Computed values

With HSE06 on r2SCAN geometries, we obtain for an In atom (neighbours O at 2.10, 2.19, 2.21 and 2.24 Å; H at 1.74 Å; nearest metal In at 3.33 Å; 1.74 Å from the defect) at an O vacancy holding two H (charge 0; as two H on metals; the missing O was bonded to 1 In and 2 Ga; nearest metals Ga at 2.0 Å, Ga at 2.2 Å, In at 2.7 Å, In at 3.4 Å and In at 3.6 Å) in amorphous In-Ga-Zn-O (In:Ga:Zn = 3:1:1) (remark: such values missed their lab check, which had only other elements; a learned potential made the glass) a ¹¹⁵In C_Q of -240 MHz and a η (EFG) of 0.82.
Calculations on CuI in F-43m (in tension along [100], other stresses relaxed) with DFT (r2SCAN) (remark: past the first instability in r2SCAN) yield a d(Cu–I) of the most stretched bond at tensile strain ε = 30% of 2.760 Å, a d(Cu–I) of the most stretched bond at tensile strain ε = 32.5% of 2.781 Å, a d(Cu–I) of the most stretched bond at tensile strain ε = 35% of 2.804 Å, a d(Cu–I) of the most stretched bond at tensile strain ε = 37.5% of 2.827 Å, a d(Cu–I) of the most stretched bond at tensile strain ε = 40% of 2.851 Å and a d(Cu–I) of the most stretched bond at tensile strain ε = 42.5% of 2.876 Å.
With DD-PBE0 on HSE06 geometries, we obtain for platinum at an interstitial site (Pt$_{i}$) in GaN (charge +1, spin 1/2, about C1 symmetry, nucleus: Ga with 4 N at 1.89 to 2.10 Å and 1 Pt at 2.45 Å, 2.45 Å from the atom with the most spin) a N↑ − N↓ in the atom's Voronoi cell of 0.001 electrons.
Calculations on GaN (P63mc) with Zr on 6.25% of the Ga sites (2.7×10²¹ cm⁻³) (periodic array of neutral dopants, at the undoped r2SCAN lattice, site symmetry 3m) with DFT (r2SCAN) (remark: not checked against measurements) yield a mean nearest-neighbour distance of zirconium of 2.053 Å, a shortest bond length around Zr of 2.047 Å, a maximum Zr–ligand bond length of 2.069 Å, a deviation of the zirconium position from the ideal site of 0.01 Å, a mag. moment/dopant of 0.28 Bohr magnetons and an avg. NN bond length of the replaced host atom (undoped) of 1.948 Å.
With r2SCAN+rVV10 on rescaled r2SCAN geometries, we obtain for interstitial N in TaSi2 in P6222 (most stable site, N next to 2 Si and 1 Ta, N taken from NH3 with release of H2) (remark: not checked against measurements) a solution energy without ZPE correction of 2.67 eV and a ΔE$_{sol}$ (with r2SCAN ZPE correction) of 2.27 eV.
Calculations on the magnesium–tantalum complex (MgHf–TaHf) in HfZrO$_4$ in Pc, monoclinic (polar orthorhombic phase, Hf and Zr in alternate (001) planes, charge -2, spin 1/2, about C1 symmetry, nucleus: O with 1 Ta at 2.12 Å, 2 Zr at 2.15 to 2.23 Å and 1 Hf at 2.25 Å, 2.12 Å from the atom with the most spin) with hybrid DFT (HSE06) yield an oxygen-17 hyperfine interaction tensor eigenvalue closest to zero of 4.29 MHz, a principal component of A(¹⁷O) with the second-largest magnitude of 5.26 MHz, a ¹⁷O A-tensor eigenvalue of largest magnitude of -5.72 MHz and a core spin-polarisation contribution to A$_{iso}$(¹⁷O) of 1.31 MHz.
With rev-vdW-DF2//r2SCAN+rVV10, we obtain for the etch step (*O)SiF3 + H2O(g) → *OH + SiF3(OH)(g) (H2O breaking the last Si-O back bond; once the site has reacted with 1 HF) on α-quartz SiO$_2$(0001) at a coverage of 9.7 F nm⁻² (periodic slab with a lateral area of 1.44 nm²) (remark: not checked against measurements) a ΔE$_{ads}$ prior to reaction (< 0 when bound) of -0.28 eV, an E$_{rxn}$ (non-interacting products minus non-interacting reactants) of 0.14 eV, a ΔE (separated reactants → adsorbed products) of -0.34 eV and a desorption energy E$_{des}$ of the volatile product of 0.47 eV.
With CCSD(T)//ωB97X-D3(BJ), we obtain for the gas-phase dissociative ionization e⁻ + AsCl2(OiPr) → AsCl2⁺ + OiPr + 2 e⁻ (remark: not checked against measurements) a 0 K thermochemical threshold energy of 12.00 eV.
With PBEsol on HSE06 geometries, we obtain for chromium substituting for aluminum (CrAl) in AlN (charge 0, spin 3/2, about Cs symmetry, nucleus: Cr with 4 N at 1.95 to 1.98 Å, part of the defect and with the most spin) (remark: transition-metal guests' couplings missed their lab check; the orbital term is left out, and may be large) an A$_{iso}$(⁵³Cr) of 19.8 MHz and an anisotropic hyperfine constant b of ⁵³Cr (A∥ = a + 2b) of 4.28 MHz.
With DFT (r2SCAN), we obtain for Mg,Nb-codoped polar orthorhombic HfO$_2$ (Pca2₁) with 6.25% Mg and 12.5% Nb on the cation sites (σ = 0, Hf$_{26}$Nb$_4$Mg$_2$O$_{64}$ SQS (one configuration), homogeneous P reversal through P4_2/nmc) (remark: the same calculation in r2SCAN+rVV10 missed its lab check; the tetragonal structure is distorted; real films switch at far lower fields) an E$_c$,int from the path's maximum slope, forward direction of 10.5 MV/cm and an intrinsic switching field from the maximum slope of the energy path, backward of 12.0 MV/cm.
Calculations on an O atom (bonded to 3 Zn; to 4 Zn without the defect; 2.67 Å from the defect) at an O vacancy holding one H (charge +1; as H on metal; the missing O was bonded to 4 Zn; nearest metals Zn at 1.9 Å, Zn at 2.0 Å, Zn at 2.0 Å, Zn at 2.4 Å and Zn at 3.1 Å) in amorphous gallium zinc oxide with an atomic Ga:Zn ratio of 1:5 with LAK on r2SCAN geometries (remark: such values missed their lab check; a learned potential made the glass) yield a ¹⁷O quadrupole coupling C_Q (eQV_zz/h) of 2.71 MHz.
Calculations on the removal of one surface atom as ZrI4(g) on initially bare ZrN(100), after adsorbing 4.8 I per nm² (0.84 nm² cell) with r2SCAN+rVV10 (remark: not checked against measurements; an upper bound) yield a minimum removal energy over the sites sampled, any ligands coming from the surface of 7.29 eV.
Calculations on Bi_Mo point defect in suspended monolayer 2H-MoTe$_2$ with hybrid DFT (HSE06) (remark: not checked against measurements) yield a formation energy when neutral (from solid Bi and bcc Mo) of 4.03 eV.
With DFT (r2SCAN), we obtain for interstitial H near the interface of amorphous Y2O3 on amorphous SiO2 (3.9 Å into the amorphous SiO2 from interface 1, bonded to 1 O at charge +1, bonded to 1 Si at charge -1, Fermi level at the VBM of amorphous Y2O3, against H2 molecules) (remark: one site in one model; its depth differs with its charge; not checked against measurements) a defect formation energy E$_f$ for q = -1 of 3.80 eV.
Calculations on the short-circuited TiN(111)/wz-Al$_{0.67}$Sc$_{0.33}$N(0001)/TiN(111) heterostructure with each electrode terminated by its Ti plane (8 cation planes thick, ordered alloy with zigzag chains of the rarer cation, rock-salt TiN strained to fit the film, single domain, with Mg in place of all the outermost cations at its top interface, polarized toward the top interface, planes counted from the interface that the polarization points away from) with r2SCAN+rVV10 (remark: not checked against measurements; the electrode is strained by up to 5.6%; an interface reacted) yield a PDOS of cation plane 1 at the Fermi level of 0.073 per eV per cation, a PDOS of cation plane 2 at the Fermi level of 0.0084 per eV per cation, a PDOS of cation plane 3 at the Fermi level of 0.0010 per eV per cation, a PDOS of cation plane 4 at the Fermi level of 0.00021 per eV per cation, a PDOS of cation plane 5 at the Fermi level of 0.00090 per eV per cation and a PDOS of cation plane 6 at the Fermi level of 0.0041 per eV per cation.
Calculations on the aqueous conversion of [CuI2(H2O)]⁻ (distorted trigonal planar, singlet) to [CuI2]⁻ (linear, singlet) (mass-balanced with liquid-phase water) with ωB97M-V/SMD//B3LYP-D4 with no outer waters (remark: not checked against measurements) yield a standard Gibbs energy change at 25 °C of -9.8 kJ/mol.
With rev-vdW-DF2//r2SCAN+rVV10, we obtain for the reaction NH3(g) → N(surface) + 3/2 H2(g) on reconstructed C54 TiSi$_2$(001) slab with 3.8 N per nm² adsorbed (lateral cell area of 1.57 nm²) (remark: not checked against measurements; a rebuilt layer, which a real surface needn't reach) an avg. reaction energy, zero to current coverage of -0.71 eV.
Calculations on a Ga dangling bond back-bonded to three As atoms near the Al$_2$O$_3$/In$_{0.5}$Ga$_{0.5}$As(110) interface (1.2 Å into the In0.5Ga0.5As from interface 1, the upper (110) face of In0.5Ga0.5As against Al2O3, total charge 0, reaction: Ga-H + H2O → Ga-OH + H2) with DFT (r2SCAN) (remark: one path at one site in one model; the products have a lower arrangement; not checked against measurements) yield a reverse energy barrier of 0.85 eV and an E$_{FS}$ − E$_{IS}$ of -0.04 eV.
Calculations on aqueous-phase scission of the scandium–nitrogen bond in ScCl$_2$(H$_2$O)-NHSc(OH)$_2$(H$_2$O) (a molecular model for ScN) by HCl (3 additional explicit water molecules, 1 M preassociated etchant, incoming ligand binds to the metal first) with r2SCAN-D4/SMD//B3LYP-D4 (remark: this method missed its lab check; the metal has fewer neighbors than in many solids, so may react far more easily than its film; the metal may hold too few waters; ωB97M-V's barriers on metals are below measured ones; forms with a further bridge, which can be much lower, were left out) yield a ΔG‡(25 °C, largest rise from reactants or any earlier minimum) of 53.7 kJ/mol and a decadic logarithm of the Eyring–Polanyi rate per bond in s⁻¹ at 25 °C with the pre-formed etchant complex at 1 mol dm⁻³ of 3.4.
With hybrid DFT (HSE06), we obtain for nitrogen substituting for oxygen (NO) in zircon-type HfSiO$_4$ (spin magnetic moments of 1 and 0 μB in charge states +2 and +1, respectively, metastable in charge state +1) (remark: one charge is never the lowest (negative U); the same atoms are lower as another defect; such values missed their lab check) a lattice relaxation energy in charge state +2, starting from the relaxed structure of charge state +1 of 1.25 eV, a Huang–Rhys S of the final charge state +2 after a vertical transition at the geometry of charge state +1 of 27, an accepting-mode phonon energy ħΩ for charge state +2, along the +2/+1 configuration coordinate of 40 meV, a lattice relaxation energy in charge state +1, starting from the relaxed structure of charge state +2 of 1.33 eV, a Huang–Rhys S of the final charge state +1 after a vertical transition at the geometry of charge state +2 of 28 and an accepting-mode phonon energy ħΩ for charge state +1, along the +2/+1 configuration coordinate of 41 meV.
With ωB97X-D3(BJ), we obtain for the reactant complex (RC) for the ligand-exchange reaction Ga(C$_2$H$_5$)$_2$(CH$_3$) + Al(CH$_3$)$_3$ → Ga(C$_2$H$_5$)(CH$_3$)$_2$ + Al(C$_2$H$_5$)(CH$_3$)$_2$ in the gas phase (S = 0) a ΔS with respect to the free reactants at 298 K and 1 bar of -204.5 J/(mol K), a Ga–Al bond length (additional bond between the reactants) of 2.55 Å, a MBO of the extra Ga–Al bond between the two reactants of 0.24, a C–Al bond length (additional bond between the reactants) of 2.13 Å, a MBO of the extra C–Al bond between the two reactants of 0.57 and a net Hirshfeld charge on the first reactant moiety of 0.04 e.
Calculations on NH$_2$NH(ads) on C$_6$H$_6$-precovered Mo(110) with a C$_6$H$_6$ areal density of 1.7 × 10^14 cm⁻² (simulation cell of 1.75 nm² in the surface plane) with rev-vdW-DF2 yield a closest N(ads)–Mo(surf) contact of 2.15 Å, an intra-adsorbate N–H bond length of 1.03 Å and an intramolecular N–N bond length of the adsorbed species of 1.46 Å.
With hybrid DFT (HSE06), we obtain for a Ge atom (bonded to 3 Ge at 2.42 to 2.47 Å; 0.0 Å from the defect's centre; 0.8 Å into the Ge from the interface) at a Ge dangling bond (backed by three Ge) (charge 0; spin moment 1 μB; 0.8 Å into the Ge from the interface) in a stack of GeO$_2$/Ge(001) interface (remark: one small model of the interface) a q_Ge (IAO, ground state) of 0.02 e.
With HSE06 on r2SCAN geometries, we obtain for an O atom (of a hydroxyl; neighbours In at 2.11 Å (which has 5 O), In at 2.28 Å (5 O), In at 2.36 Å (5 O); H at 1.009 Å; 1.01 Å from the defect) at an O vacancy holding two H (charge +2; as one H on metal and a hydroxyl; the missing O was bonded to 3 In; nearest metals In at 1.9 Å, In at 2.3 Å, In at 2.7 Å, Zn at 3.3 Å and Zn at 3.4 Å) in amorphous indium zinc oxide with an atomic In:Zn ratio of 1:1 (remark: such values missed their lab check; a learned potential made the glass; includes a lasting rearrangement of the glass; the sign means little, as η is near 1) a ¹⁷O quadrupole coupling C_Q (eQV_zz/h) of 4.27 MHz and a η (EFG) of 0.79.
With ωB97M-V/SMD//B3LYP-D4 with no outer waters, we obtain for aqueous [Cu(C10H13N2O8)(H2O)]²⁻ (distorted tetrahedral, singlet, ligand bound by 1 amine N and 2 carboxyl O, protonated at amine N; ligand, in any protonation state: ethylenediaminetetraacetate) a min. Wiberg BO for Cu–O(carboxyl) of 0.11, a highest Wiberg bond index for coordination of the ligand's carboxyl oxygen to copper of 0.14, a WBI(Cu–N_amine) of 0.07 and a Cu–OH₂ bond order (Wiberg) of 0.15.
Calculations on Al(CH$_3$)$_2$F* dissociation to Al(CH$_3$)$_2$* + F* on the (110) face of Al-terminated D0₂₃ (ZrAl3-type) ZrAl$_3$ with rev-vdW-DF2 yield a TS Al···F distance (bond cleavage) of 3.26 Å, a magnitude of the imaginary vibrational wavenumber at the saddle point, slab kept rigid of 80 cm-1, a q$_{Bader}$(ads) at the TS of -1.42 e and a zero-point energy contribution to the forward activation barrier of -0.03 eV.
With r2SCAN+rVV10, we obtain for a surface O atom (bonded to 2 Zn, and to Zr of the adsorbate; 0.3 Å below the adsorbate-free surface's top heavy atom) beside the adsorbed product of the step O-H* + O-ZrCl3* → (O)2ZrCl2* + HCl (earlier: ZrCl4 binds at O-H and loses Cl as HCl) on amorphous InGaZnO$_4$ surface at a coverage of 6.9 OH per nm² (0.86 nm⁻² coverage) (remark: one small patch, and a learned potential made the glass; the surface is metastable, as it has a lower form; the product may have lower forms) a shortest O–Zn bond of 1.92 Å, a length of the longest oxygen–zinc bond of 2.01 Å and a surface–adsorbate O–Zr bond length of 1.95 Å.
With ωB97X-D3(BJ), we obtain for gaseous RhH2(PH2)(CO)3 a dipole moment of 2.50 D.
Calculations on I-doped 2H-MoTe$_2$ (P63/mmc) with 1% of Te sites substituted (2.6×10²⁰ cm⁻³) (layered crystal in bulk form, neutral dopant superlattice, r2SCAN+rVV10 cell parameters of the undoped host, SOC excluded) with TASK on r2SCAN+rVV10 geometries (remark: not checked against measurements) yield an I share of the CB edge of 0.8 % and a CB edge exchange splitting (minority spin minus majority spin) of 0.019 eV.
Calculations on gaseous GeMe(OMe)2 (name: dimethoxo(methyl)germanium) with G0W0@ωB97X-D3(BJ)//ωB97X-D3(BJ) (remark: not checked against measurements) yield an ionization energy of occupied level 7, counted from the highest, degenerate levels grouped of 11.9 eV, an ionization energy of occupied level 8, counted from the highest, degenerate levels grouped of 12.6 eV, an ionization energy of occupied level 9, counted from the highest, degenerate levels grouped of 13.1 eV, an ionization energy of occupied level 10, counted from the highest, degenerate levels grouped of 14.3 eV, an ionization energy of occupied level 11, counted from the highest, degenerate levels grouped of 14.5 eV and an ionization energy of occupied level 12, counted from the highest, degenerate levels grouped of 15.0 eV.
Calculations on an F atom (bonded to 2 Hf of the surface) of reacted MoF6 (split into F5MoO (with O from the slab, on Hf) and F (on Hf)) on hydroxylated monoclinic HfO$_2$(001) surface (7.6 bridging OH/nm²) (0.95 nm⁻² coverage) with r2SCAN ΔSCF on r2SCAN+rVV10 geometries (remark: not checked against measurements; other products may be lower) yield an E$_B$(F 1s) − E$_B$(F 1s, F bonded to Mo in MoF$_6$ gas) of -2.54 eV, an initial-state contribution to the F 1s core-level shift relative to F bonded to Mo in gas-phase MoF$_6$ of -1.62 eV and a final-state contribution to the F 1s core-level shift relative to F bonded to Mo in gas-phase MoF$_6$ of -0.92 eV.
With RPBE-D3//r2SCAN+rVV10, we obtain for XeF2 adsorbed on bare hexagonal La2O3(0001) (coverage 0.83 per nm², reacted: split into Xe (on La) and 2 × F (on La), 2 Xe-F bonds opened) (remark: not checked against measurements; other products may be lower) a reactive adsorption energy E$_{ads}$ vs. gas-phase adsorbate (more negative = stronger binding) of -3.79 eV.